LAK gives perovskite KTaO<sub>3</sub> (ε_[001] = +1.2%, uniaxial) a strain-induced change in total energy of 2.025 meV/atom and a uniaxial normal stress (compression negative) of 4.742 GPa.
rigid-ion Morse (force field) gives ZrSiO4 (space group I41/amd) (+4.5% biaxial strain in the (110) plane) a strain-induced change in total energy of 43.66 meV/atom and an average of the two in-plane principal stresses (tension taken as positive) of 13.44 GPa.
BEEF-vdW gives CsKPdCl4 (space group Pmmm) (-3% biaxial strain in the (001) plane) a strain-induced change in total energy of 6.203 meV/atom and an average of the two in-plane principal stresses (tension taken as positive) of -0.870 GPa.
GGA-PBEsol predicts that ordered In<sub>0.25</sub>Ga<sub>0.25</sub>Al<sub>0.5</sub>P (space group P-42m, #111) ([001] axis strained by +2.4%, remaining dimensions unchanged) has a strain-induced change in total energy of 4.414 meV/atom and a uniaxial normal stress (compression negative) of 2.741 GPa.
DFT-LDA gives AgBC<sub>4</sub>N<sub>4</sub> (space group P-43m, #215) (ε_[111] = +1.5%, uniaxial) a strain-induced change in total energy of 0.172 meV/atom and a uniaxial normal stress (compression negative) of 0.187 GPa.
r²SCAN gives K<sub>2</sub>TlTaSe<sub>4</sub> (space group I-42m, #121) ((001)-plane biaxial strain: -3.6%) a strain-induced change in total energy of 12.15 meV/atom and an average of the two in-plane principal stresses (tension taken as positive) of -1.818 GPa.
vdW-DF-C09 predicts that ScGaAlN<sub>3</sub> (space group P3m1, #156) ((0001)-plane biaxial strain: -1.5%) has a strain-induced change in total energy of 7.964 meV/atom and an average of the two in-plane principal stresses (tension taken as positive) of -9.029 GPa.
PET-MAD-S 1.6+D3(BJ) (machine-learned potential) gives Ba<sub>2</sub>ZnH<sub>6</sub> (space group P-3m1, #164) ((0001) plane strained biaxially by +2.4%, remaining dimensions unchanged) a strain-induced change in total energy of 5.706 meV/atom and an average of the two in-plane principal stresses (tension taken as positive) of 2.748 GPa.
DFT-LDA gives MgSbO2F (space group P21/m) (+1% uniaxial strain along [001]) a strain-induced change in total energy of 0.317 meV/atom and a uniaxial normal stress (compression negative) of 0.915 GPa.
MACE-MPA-0 (machine-learned potential) predicts that CaCo<sub>2</sub>SiSb (space group I4mm, #107) ((001) plane strained biaxially by +2.4%, remaining dimensions unchanged) has a strain-induced change in total energy of 11.04 meV/atom and an average of the two in-plane principal stresses (tension taken as positive) of 4.115 GPa.
r²SCAN predicts that Li<sub>3</sub>NbO<sub>4</sub> (space group I4/mmm, #139) ((110) plane strained biaxially by +1.5%, remaining dimensions unchanged) has a strain-induced change in total energy of 3.377 meV/atom and an average of the two in-plane principal stresses (tension taken as positive) of 3.933 GPa.
PET-OMAD-S (machine-learned potential) predicts that Sc<sub>2</sub>GaN<sub>3</sub> (space group I4/mmm, #139) ((001)-plane biaxial strain: +2%) has a strain-induced change in total energy of 8.542 meV/atom and an average of the two in-plane principal stresses (tension taken as positive) of 6.030 GPa.
r²SCAN predicts that NaHS (space group I4/m, #87) ((001)-plane biaxial strain: +1.2%) has a strain-induced change in total energy of 0.643 meV/atom and an average of the two in-plane principal stresses (tension taken as positive) of 0.471 GPa.
r²SCAN predicts that CsAgSnCl<sub>6</sub> (space group P312, #149) (sheared by +2.25% between the [11-20] and [1-100] axes) has a strain-induced change in total energy of 0.223 meV/atom and a shear stress of 0.092 GPa.
r2SCAN+rVV10 predicts that ordered In<sub>0.75</sub>Ga<sub>0.25</sub>Te<sub>0.5</sub>Se<sub>0.25</sub>S<sub>0.25</sub> (space group Cm, #8) (sheared by +6.75% between the [001] and [010] axes) has a strain-induced change in total energy of 10.43 meV/atom and a shear stress of 1.578 GPa.
DFT-LDA gives elpasolite-type Cs<sub>2</sub>NaAlF<sub>6</sub> ((001)-plane biaxial strain: -2%) a strain-induced change in total energy of 2.619 meV/atom and an average of the two in-plane principal stresses (tension taken as positive) of -1.471 GPa.
rigid-ion Morse (force field) predicts that antifluorite Li<sub>2</sub>O ([110] axis strained by +2.4%, remaining dimensions unchanged) has a strain-induced change in total energy of 2.917 meV/atom and a uniaxial normal stress (compression negative) of 4.616 GPa.
rev-vdW-DF2 predicts that ordered Hf<sub>0.5</sub>Ti<sub>0.5</sub>S<sub>2</sub> (space group P-3m1, #164) ((0001)-plane biaxial strain: +3.6%) has a strain-induced change in total energy of 25.37 meV/atom and an average of the two in-plane principal stresses (tension taken as positive) of 5.204 GPa.
PET-OMAD-S (machine-learned potential) predicts that PbCd2SeTe2 (space group Cm) (-0.75% uniaxial strain along [010]) has a strain-induced change in total energy of 0.197 meV/atom and a uniaxial normal stress (compression negative) of -0.233 GPa.
r²SCAN predicts that ordered Sn<sub>0.25</sub>Si<sub>0.75</sub> (space group Cm, #8) ((001)-plane biaxial strain: +3%) has a strain-induced change in total energy of 19.99 meV/atom and an average of the two in-plane principal stresses (tension taken as positive) of 4.391 GPa.
PET-OMat-S (machine-learned potential) predicts that MgZn<sub>2</sub>S<sub>2</sub>Se (space group P3m1, #156) ((0001)-plane biaxial strain: -0.5%) has a strain-induced change in total energy of 0.412 meV/atom and an average of the two in-plane principal stresses (tension taken as positive) of -0.600 GPa.
rMS-RPBEl gives In3Al3NP5 (space group P3m1) (+0.5% uniaxial strain along [1-100]) a strain-induced change in total energy of 0.116 meV/atom and a uniaxial normal stress (compression negative) of 0.475 GPa.
EAM (force field) predicts that Ta (space group Im-3m, #229) (ε_[001] = -1%, uniaxial) has a strain-induced change in total energy of 0.766 meV/atom and a uniaxial normal stress (compression negative) of -1.325 GPa.
PET-OMAD-S+D3(BJ) (machine-learned potential) gives SrSnO<sub>3</sub> (space group Imma, #74) (sheared by +4.5% between the [001] and [100] axes) a strain-induced change in total energy of 4.582 meV/atom and a shear stress of 2.479 GPa.
rVV10 gives BiSbSeTe2 (space group P2/m) (+1.5% uniaxial strain along [010]) a strain-induced change in total energy of 1.156 meV/atom and a uniaxial normal stress (compression negative) of 0.739 GPa.
SevenNet-0 (machine-learned potential) gives PbCdSn<sub>2</sub>Se<sub>4</sub> (space group Pmmm, #47) (sheared by +3.38% between the [100] and [010] axes) a strain-induced change in total energy of 1.287 meV/atom and a shear stress of 0.450 GPa.
GFN1-xTB (tight binding) gives SnSiGe2 (space group R3m) (+1.5% biaxial strain in the (0001) plane) a strain-induced change in total energy of 4.075 meV/atom and an average of the two in-plane principal stresses (tension taken as positive) of 1.710 GPa.
SevenNet-0 (machine-learned potential) gives YScAl<sub>2</sub>N<sub>4</sub> (space group R3m, #160) ((10-10)-plane biaxial strain: -2.4%) a strain-induced change in total energy of 9.747 meV/atom and an average of the two in-plane principal stresses (tension taken as positive) of -6.689 GPa.
GGA-PBEsol gives ordered CuGaS<sub>0.5</sub>Te<sub>1.5</sub> (space group C2, #5) ((001)-plane biaxial strain: +1%) a strain-induced change in total energy of 1.450 meV/atom and an average of the two in-plane principal stresses (tension taken as positive) of 0.945 GPa.
r²SCAN predicts that MgSe (space group R3m, #160) (ε_[1-100] = +3%, uniaxial) has a strain-induced change in total energy of 3.631 meV/atom and a uniaxial normal stress (compression negative) of 1.508 GPa.
r²SCAN predicts that TiSi<sub>3</sub>C<sub>4</sub> (space group Pmm2, #25) ((001) plane strained biaxially by +1%, remaining dimensions unchanged) has a strain-induced change in total energy of 3.246 meV/atom and an average of the two in-plane principal stresses (tension taken as positive) of 4.622 GPa.
TPSS predicts that Mg<sub>4</sub>GeSe<sub>5</sub> (space group I4/m, #87) ((001)-plane biaxial strain: +0.5%) has a strain-induced change in total energy of 0.113 meV/atom and an average of the two in-plane principal stresses (tension taken as positive) of 0.726 GPa.